TM predicts that NbMoPd (P4/nmm) (+2% biaxial strain in the (001) plane) has a theoretical bandgap of 0.00 eV.